Calculated properties

crystal & space group & case & method & remark & result \\
\hline
amorphous TiO2 film surface with an areal OH density of 4.1/nm² & - & reaction C6H11O* + H2O → C6H12O + OH* at a full inhibitor layer of 3-hexyne (bound by hexyne + H* → C6H11*; 2.7 per nm²), 1.46 nm² cell, gas at 10 Pa & transition-state theory on rev-vdW-DF2//r2SCAN+rVV10 & r2SCAN+rVV10 missed its lab check on layers' densities and losses; one patch of a glass that a learned potential made & Arrhenius activation energy referenced to the adsorbed state at 250 °C 0.81 eV; common logarithm of the forward reaction rate coefficient (per second, from the adsorbed state) at 250 °C 4.4; log10 of the backward rate constant (s⁻¹) at 250 °C 10.8; log10 of the reaction probability per surface collision at 250 °C -5.8 \\
Al2 Pt3 Sr1 & P6/mmm, #191 & - & DFT (PBEsol) & not checked against measurements; the lattice has imaginary phonons at 295 K in one or more functionals & λe-ph 0.281; transport e-ph coupling strength in the a direction, λtr,a 0.277; c-axis transport electron–phonon coupling constant 0.350; ω_log 11.4 meV \\
AlCl adsorbed on Co(0001) & - & - & detailed balance with unit sticking on optB88-vdW//rev-vdW-DF2 & the same calculation in rev-vdW-DF2 missed its lab check on binding energies & log10 of the desorption rate constant in s⁻¹ at 200 °C -11.7; log10 of the desorption rate constant in s⁻¹ at 300 °C -7.0; log10 of the desorption rate constant in s⁻¹ at 400 °C -3.7 \\
the third transition state in the aqueous cleavage of the Si-C bond of SiF3-CH3 (a cluster model of a low-k organosilicate) by water (helped by ethylenediamine) & - & 3 further explicit waters, etchant at 1 mol/L, associative path; at this point: Si-C breaks and H transfer & ωB97M-V/SMD//B3LYP-D4 & - & Si-C Wiberg bond order (bond to the leaving group) 0.26; IAO atomic charge at the Si centre 1.92 e; IAO-derived partial atomic charge on the C being displaced -0.95 e \\
alpha-aluminium oxide & - & complex of a F dopant on an O site and interstitial H, charge 0, C1 symmetry, local vibrational mode: the 3rd highest of 3 & r2SCAN meta-GGA & - & fraction of the mode's kinetic energy localized on the defect's H atom 0.83; fraction of the mode's kinetic energy on a nearby O atom 0.07; angle between the c axis and the displacement of the defect H atom 53 ° \\
gaseous NbF5(AsH3) & - & name: (arsine)pentafluoroniobium & ωB97M-V//ωB97X-D3(BJ) & not checked against measurements & vertical ionization energy 11.55 eV; adiabatic IE to a weakly bound cationic complex of fragments 9.55 eV; vertical electron affinity (VEA) 0.93 eV; adiabatic electron affinity 1.79 eV; anion VDE 2.45 eV \\
CH2OH* → HCHO* + H* on the Si-terminated TaSi2(10-12) surface & - & - & harmonic transition-state theory on RPBE//rev-vdW-DF2 & - & log10 k_fwd (s⁻¹) at 200 °C 5.7; log10 k_fwd (s⁻¹) at 300 °C 7.0; log10 k_fwd (s⁻¹) at 400 °C 7.8 \\
gaseous TaCl(NH2)4 & - & - & PBE0-D3(BJ) & - & Ta-Cl bond distance, center to ligand 2.413 Å; shortest centre–ligand Ta–N bond length 1.956 Å; longest Ta–N distance from central atom to ligand 1.984 Å; intrinsic atomic orbital (IAO) charge of the central Ta atom 1.61 e; q_Bader(Ta), central atom 2.77 e \\
Cl-terminated Si(100)-(2×1) (one Cl per dimer atom) & - & Hf atom (in C11H13Hf; bonded to 11 C, and to Cl of the surface) of reacted HfCp2Me2 (split into C11H13ClHf (with Cl from the slab, with no bond to the surface) and CH3 (on Si)), coverage 0.85 per nm² & r2SCAN ΔSCF on r2SCAN+rVV10 geometries & not checked against measurements; other products may be lower; less sure for a transition metal in a compound & core-level Hf 4f7/2 binding-energy shift (relative to Hf bonded to 12 C in gaseous HfCp2Me2) 0.00 eV; initial-state part of the Hf 4f7/2 shift (relative to Hf bonded to 12 C in gaseous HfCp2Me2) 0.96 eV; final-state (screening) part of the Hf 4f7/2 shift (relative to Hf bonded to 12 C in gaseous HfCp2Me2) -0.96 eV \\
adsorbed layer of oxygen atoms on the mixed Mo–N termination of beta-Mo2N(001) & - & 1.08 nm² cell & r2SCAN+rVV10//rev-vdW-DF2 & not checked against measurements; the surface itself rearranges; at best metastable in rev-vdW-DF2; the program warned about an electronic state; may be far too high, as forms that rebuild the surface were set aside & mean energy of formation per adsorbate from O2(g) at 17.6 per nm² -2.74 eV \\
Si(001)-(2×1)-Cl surface & - & reaction PH3(g) + Cl* → PH2* + HCl(g) (exchange with a surface group; the two bonds swap partners) at a surface Ge atom next to Si, 2.36 nm² cell & ωB97M-V//r2SCAN+rVV10 with a CCSD(T) cluster correction & not checked against measurements; includes a rearrangement after desorption & overall barrier height, largest energy difference between any state and a later, higher one, counting desorption 0.81 eV \\
amorphous oxide of In and Ga in the atomic ratio 1:1 & - & O atom (bonded to 2 In and 1 Ga; 2.73 Å from the defect) at an O vacancy (charge 0; the missing O was bonded to 2 In and 1 Ga; nearest metals In at 1.6 Å, In at 1.8 Å, Ga at 2.2 Å, Ga at 3.6 Å and Ga at 3.7 Å) & LAK on r2SCAN geometries & such values missed their lab check; a learned potential made the glass & ¹⁷O quadrupolar coupling constant C_Q 5.28 MHz \\
bare Cu(111) & - & band of the bend of CH bonded to two C (mixed with the bend of CH bonded to two C and Cu; the 6th highest in wavenumber of 8 such; one mode per cell) at the reacting site after the step aniline → NHPh* + H* (aniline dissociates at a bond to H), 0.9 nm² cell & rev-vdW-DF2 & not checked against measurements; the product may have lower forms & integrated IR absorption intensity per cell, polarised along the surface normal 1.0 km/mol \\
amorphous oxide of In and Ga in the atomic ratio 1:5 & - & In atom (neighbours O at 2.07, 2.12, 2.13, 2.14, 2.26 and 2.64 Å; nearest metal Ga at 3.03 Å; 2.43 Å from the defect) at interstitial H (charge +1; as a hydroxyl; nearest metals In at 2.4 Å, Ga at 2.5 Å, In at 2.6 Å, Ga at 3.0 Å and Ga at 3.4 Å) & r2SCAN ΔSCF & not checked against measurements; a learned potential made the glass; without the cell's charged background, about 0.2 eV higher per unit of positive charge & In 3d XPS binding energy shift vs. the mean over In atoms in the defect-free film 0.00 eV \\
C2H4 adsorbed on Si/Ti-terminated Ti5Si3(0001) & - & - & detailed balance with unit sticking on rev-vdW-DF2 & this method missed its lab check on binding energies; the program warned about an electronic state & log10 of the desorption rate constant in s⁻¹ at 200 °C -3.6; log10 of the desorption rate constant in s⁻¹ at 300 °C 0.0; log10 of the desorption rate constant in s⁻¹ at 400 °C 2.5 \\
dissociation of adsorbed Sc(C2H5)Cl2 into adsorbed Sc(C2H4)Cl2 and H on the Al/Sc-terminated Al3Sc(111) surface & - & - & rev-vdW-DF2 & the barrier may be too low, as DFT didn't follow the whole path & dTS(C-H), breaking bond 1.65 Å; ν‡ (magnitude of the imaginary frequency, fixed slab) 769 cm⁻¹; q_Bader(ads) at the TS -0.65 e; zero-point energy correction to the forward activation energy -0.16 eV \\
the second transition state in the aqueous cleavage of the Si-N bond of Si(OH)3-NHSi(CH3)3 (a cluster model of SiCN) by HF2⁻ & - & 3 further explicit waters, etchant at 1 mol/L, associative path; at this point: Si-N breaks & ωB97M-V/SMD//B3LYP-D4 & - & Si-N Wiberg bond order (bond to the leaving group) 0.24; IAO atomic charge at the Si centre 1.92 e; IAO-derived partial atomic charge on the N being displaced -0.95 e \\
hydroxylated monoclinic ZrO2 (-111) surface with a bridging OH density of 4.5 nm⁻² & - & reaction Zr(NMe2)4 → Zr(NMe2)3* + NMe2* (Zr(NMe2)4 = tetrakis(dimethylamido)zirconium) at a full inhibitor layer of bis(dimethylamino)dimethylsilane (bound by SiMe2(NMe2)2 + H* → SiC4H12N* + C2H7N; 2.3 per nm²), 1.33 nm² cell, gas at 10 Pa & transition-state theory on optB88-vdW//r2SCAN+rVV10 & not checked against measurements; from a constrained structure, not a true saddle; the reference layer relaxed to a lower form; with estimated vibrations & common logarithm of the forward reaction rate coefficient (per second, from the adsorbed state) at 250 °C -47.3 \\
the gas-phase dissociative ionization e⁻ + Si(CF3)3 → Si(CF3)2 + CF3⁺ + 2 e⁻ & - & - & PBE0-D3(BJ)//ωB97X-D3(BJ) & not checked against measurements & 0 K thermochemical threshold energy 11.46 eV \\
Si–O bond cleavage in SiH(OSiH3)2–OSiH3 (HSQ cluster model) by HF in aqueous solution & - & 3 further explicit waters, etchant at 1 mol/L, associative path & LC-ωPBE-D3(BJ)/SMD//B3LYP-D4 & this method missed its lab check & G_rel of the reactant complex (RC) at 25 °C, with the infinitely separated reactants set to zero 42.0 kJ mol⁻¹; first transition-state free energy with respect to infinitely separated reactants (silicon–fluorine bond formation and hydrogen transfer, 25 °C) 61.9 kJ mol⁻¹; relative free energy ΔG of the adduct IM1 at 25 °C (separated reactants taken as zero) 53.2 kJ mol⁻¹; ΔG of the second intermediate vs. separated reactants (adduct, 25 °C) 49.3 kJ mol⁻¹; Gibbs free energy of TS3 (Si-O bond cleavage) relative to the separated reactants at 25 °C 51.7 kJ mol⁻¹; Gibbs free energy of the product complex relative to the separated reactants at 25 °C 30.3 kJ mol⁻¹ \\
amorphous SiO2 surface model (OH coverage = 4.1 nm⁻²) & - & band of the antisymmetric C-H stretch of CH3 bonded to Si (6 modes per cell) at the reacting site after the step O-H* + SiMe3Cl → O-SiMe3* + HCl, 1.5 nm² cell & DFT (PBEsol) & one small patch, and a learned potential made the glass; the product may have lower forms & d_avg of the bonds involved in the stretching mode 1.104 Å \\
amorphous oxide of In and Ga in the atomic ratio 3:1 & - & In atom (bonded to 6 O; 3.26 Å from the defect) at an O vacancy holding two H (charge +2; as one H on metal and a hydroxyl; the missing O was bonded to 2 In and 2 Ga; nearest metals Ga at 2.0 Å, In at 2.2 Å, Ga at 2.2 Å, In at 2.7 Å and Ga at 3.4 Å) & r2SCAN meta-GGA & such values missed their lab check, which had only other elements; a learned potential made the glass; the sign means little, as η is near 1 & ¹¹⁵In C_Q -107 MHz; EFG asymmetry parameter η 0.92 \\
Ga-substituted AlN in the rocksalt structure (Ga cation-site fraction 16.7%) & - & stress-free, one quasi-random Al40Ga8N48 cell & DFT-LDA & - & a-axis length 4.043 Å \\
an O vacancy near the interface of monoclinic HfO2(001) on amorphous SiO2 & - & 5.9 Å into the monoclinic HfO2 from interface 1, total charge +2, reaction: H in the O vacancy + H on a nearby anion → the vacancy + H2 & HSE06 hybrid DFT & one path at one site in one model; the reactants have a lower arrangement; not checked against measurements & forward activation energy 0.96 eV; reaction energy, ΔE 0.87 eV \\
bare (0001) face of ruthenium & - & reaction RuO4 → RuO3* + O* at a full inhibitor layer of butylamine (bound by BuNH2 → C4H10N* + ½ H2; 2.5 per nm²), 1.57 nm² cell & rev-vdW-DF2//r2SCAN+rVV10 & not checked against measurements; from a constrained structure, not a true saddle; its electronic state is in doubt & ETS − E(separated reactants) -4.01 eV; activation barrier from the adsorbed state 0.53 eV; TS energy on the inhibited surface relative to that on the uninhibited surface, each at its best site 0.52 eV \\
pristine CoSi2(111) terminated by a complete Si–Co–Si triple layer & - & C atom (in C4H10AlO; bonded to H, O and 2 C) of reacted AlMe2(OiPr) (split into C4H10AlO (on Co and Si) and CH3 (on Si)), coverage 0.91 per nm² & RPBE ΔSCF on r2SCAN+rVV10 geometries & not checked against measurements; other products may be lower & core-level C 1s binding-energy shift (relative to C bonded to H, O and 2 C in gaseous AlMe2(OiPr), after adding the adsorbate-free surface's work function) -0.31 eV \\
a free-standing (0001) film of 5 cation layers cut from wurtzite (P63mc) ZnO & - & bare, faces named by its polarization as cut & r2SCAN+rVV10 & this method missed its lab check; the film left that phase as it relaxed, and what it became depends on the search & relaxation of the metal-layer spacing d_1,2 compared with the bulk crystal (first layer on the positive side of the polarization) -8.8 %; relaxation of the metal-layer spacing d_2,3 compared with the bulk crystal (first layer on the positive side of the polarization) -7.0 %; relaxation of the metal-layer spacing d_3,4 compared with the bulk crystal (first layer on the positive side of the polarization) -6.7 %; relaxation of the metal-layer spacing d_4,5 compared with the bulk crystal (first layer on the positive side of the polarization) -8.9 % \\
single Pd atom on free-standing graphene with a six-atom vacancy (one ring removed) whose 6 edge atoms are substituted by O & - & - & HSE06+rVV10 on r2SCAN+rVV10 geometries & not checked against measurements & trans-sheet penetration energy barrier measured from the as-landed position 1.05 eV \\
bixbyite indium sesquioxide & - & complex of a F dopant on an O site and a missing In atom, charge -1, spin 1/2, on the In site with 6 O at a mean 2.19 Å, about C1 symmetry, nucleus: O with 3 In at 2.17 to 2.28 Å, with the most spin & HSE06 hybrid DFT & this charge is never the stable one & p-projected spin magnetization within the atom's PAW sphere 0.718 electrons \\
Sn6 cluster on Ta(110) & - & unreacted with the surface & r2SCAN+rVV10 & this method missed its lab check & energy of the heaped or upright form less the flat-lying form 1.19 eV \\
CH3C(O)CC(CH3)O(ads) → CH3C(C)O(ads) + CH3CO(ads) on Ir(111) & - & - & harmonic transition-state theory on rev-vdW-DF2 & this method missed its lab check on barriers & log10 k_fwd (s⁻¹) at 200 °C 5.0; log10 k_fwd (s⁻¹) at 300 °C 6.3; log10 k_fwd (s⁻¹) at 400 °C 7.1; log10 of the reverse rate constant in s⁻¹ at 300 °C, per site at unit coverages 2.4 \\
third transition state in the aqueous cleavage of the Sn-O bond of Sn(OH)3-OSi(OH)3 (a cluster model of a silicate of Sn) by HF2⁻ & - & 3 further explicit waters, etchant at 1 mol/L, a path on which the metal first binds the new group; at this point: 2 H transfers & B3LYP-D4/C-PCM & - & internuclear distance of the scissile Sn–O bond to the leaving group 2.173 Å; magnitude of the imaginary vibrational frequency 635 cm⁻¹ \\